DFT results

A surface Ge atom (bonded to 3 Si, and to C of the adsorbate; 0.6 Å below the adsorbate-free surface's top heavy atom) beside intact adsorbed CO2 on Si$_{0.5}$Ge$_{0.5}$(100)-p(2×2) (clean, asymmetric-dimer model) (adsorbed at a surface density of 0.82 × 10¹⁴ per cm²) was studied in HSE06 ΔSCF on r²SCAN+rVV10 geometries (remark: one random arrangement of the alloy; a 3p hole stands in for the 3d one), where its Ge 3d5/2 core ionization energy (relative to the vacuum level of the surface with no adsorbate, calibrated using one experimental peak) equals 34.03 eV and its Ge 3d5/2 CLS relative to the substrate component equals 0.09 eV. Within r²SCAN ΔSCF on HSE06 geometries, an N atom (bonded to 4 Ga at 1.93 to 1.97 Å; 3.2 Å from the defect's centre; 6.1 Å into the GaN from the interface at the N face (000-1) of GaN) at an N vacancy (charge +1; 6.2 Å into the GaN from the interface at the N face (000-1) of GaN) in a stack of coherently strained Al$_{0.25}$Ga$_{0.75}$N on GaN(0001) (remark: atoms' shifts narrowly missed their lab check; one small model of the interface; the alloy is an ordered stand-in) is found to have a ΔE$_{B}$(N 1s) relative to the same atom in the defect-free system of 0.38 eV. The band of the bend of OH bonded to Ga and In (mixed with the bend of NH bonded to C and Si; the lower in wavenumber of 2 such; one mode per cell) at the reacting site before the step O-SiH2(NHtBu)* + H2O → O-SiH2(OH)* + tBuNH2 (earlier: SiH2(NHtBu)2 binds at O-H and loses NHtBu as tBuNH2) on a-InGaZnO$_{4}$ surface at a coverage of 6.9 OH/nm² (slab model with a cell area of 1.2 nm²) was studied in rev-vdW-DF2 (remark: such values missed their lab check in r2SCAN+rVV10; one small patch, and a learned potential made the glass), where its harmonic wavenumber equals 669 cm-1. Within PBEsol on r²SCAN geometries, Cd on Al's site in NiAl (space group Pm-3m) (rich limits set by the pure elements or spontaneous vacancies, ignoring other compounds) (remark: not checked against measurements) is found to have a defect formation energy of dissolved Cd, Ni-rich chemical potentials, bulk Cd reference of 0.34 eV and a defect formation energy of dissolved Cd, Al-rich chemical potentials, bulk Cd reference of 1.46 eV. Within r2SCAN, interstitial zinc (Zn$_\text{i}$) diffusion in cubic CNb (space group Fm-3m) is found to have a Bader charge on Zn in the most stable configuration of 0.49 e, a magnetic moment of Zn in the lowest-energy state of 0 μ_B, a ground-state relaxation volume of 17.3 Å³, a shortest Zn-C distance in the lowest-energy state of 1.98 Å and a shortest Zn-Nb distance in the lowest-energy state of 2.33 Å. Within HSE06, Ge on Zn's site in zinc-blende ZnS (space group F-43m) (net spin 1 μB at charge +1 and 0 μB at charge 0) is found to have a donor level (+1/0) above E$_{v}$ of 1.69 eV and a donor level (+1/0) below E$_{c}$ of 1.69 eV. Within r²SCAN+rVV10, the band of the antisymmetric Al-N stretch of N bonded to three Al and Hf (the 3rd highest in wavenumber of 3 such; one mode per cell) at the reacting site after the step Hf(NMe2)4 → Hf(NMe2)3* + NMe2* on uncovered AlN(10-10) (slab model with a cell area of 0.9 nm²) (remark: not checked against measurements; the product may have lower forms) is found to have an IR band intensity per simulation cell (electric field along the surface normal) of 2.3 km/mol. Within harmonic transition-state theory on r²SCAN+rVV10//rev-vdW-DF2, the reaction (CH3)2NNH2* → N(CH3)2* + NH2* on Ir(111) precovered with 2.5 Me-amd per nm² (1.61 nm² cell, Me-amd: N,N'-dimethylacetamidinate) (remark: the same calculation in rev-vdW-DF2 missed its lab check on clean surfaces' barriers; may be too fast, as any rise to the separated fragments isn't counted) is found to have a log10 of the forward rate constant in s⁻¹ at 200 °C of 11.0, a log10 of the forward rate constant in s⁻¹ at 300 °C of 11.3 and a log10 of the forward rate constant in s⁻¹ at 400 °C of 11.5. Within harmonic transition-state theory on r²SCAN+rVV10//rev-vdW-DF2, the reaction ZrCp2Cl2* + Al(CH3)2* → ZrCp2Cl* + Al(CH3)2Cl* on Al-terminated D023-ZrAl3(110) (remark: the same calculation in rev-vdW-DF2 missed its lab check on barriers; only an estimate, as no saddle converged) is found to have a log₁₀(k$_{1}$/s⁻¹), forward step, per site with θ = 1 for each adsorbed reactant, T = 200 °C of 7.5, a log₁₀(k$_{1}$/s⁻¹), forward step, per site with θ = 1 for each adsorbed reactant, T = 300 °C of 8.4, a log₁₀(k$_{1}$/s⁻¹), forward step, per site with θ = 1 for each adsorbed reactant, T = 400 °C of 9.0 and a log10 k$_{b}$ (s⁻¹ per site, unit coverages) at 300 °C of 4.3. Within DD-r²SCAN, the cadmium-vacancy pair (Cd$_\text{Ga}$–Vac$_\text{P}$) in GaP (ground-state configuration in each charge state) (remark: not checked against measurements) is found to have a min eig(P$_{ij}$), elastic dipole tensor, q = -1, E$_{F}$ − E$_{VBM}$ = 0 (positive for expansion) of -12.5 eV, a P$_{2}$ (principal elastic dipole components ordered P$_{1}$ ≤ P$_{2}$ ≤ P$_{3}$, positive = expansive), q = -1, E$_{F}$ = E$_{VBM}$ of -8.2 eV and a highest principal component of the elastic dipole tensor, P$_{max}$ (charge state -1, Fermi level at the valence band maximum, positive for expansion of the host) of 0.1 eV. Within ωB97M-V/C-PCM//B3LYP-D4, the aqueous reaction H3PO4 + Al(OH)2(NHAlCl2(H2O))(H2O) → P(O)(OH)2(OAlCl2(H2O)) + Al(OH)2(NH2)(H2O) (undissociated molecules at 1 mol/L in pure water, no explicit solvent) (remark: checked against only a few measurements) is found to have a Gibbs free energy of reaction at 25 °C of -55.8 kJ/mol. H$_{3}$O⁺-assisted cleavage of the Si–N bond by HF in water for the Si(NH$_{2}$)$_{3}$-N(CH$_{3}$)SiH$_{3}$ cluster model of SiCN (associative mechanism, not the lowest pathway located, 3 additional explicit waters, preformed etchant complex at 1 mol/L) was studied in ωB97M-V/C-PCM//B3LYP-D4 (remark: this method missed its lab check; rough, as a constrained structure stands in for a saddle; ωB97M-V's Si-N barriers are far below those from measured etch rates), where its free energy of activation ΔG$_{act}$ (25 °C, max. rise from reactants or any prior minimum) equals 60.1 kJ/mol.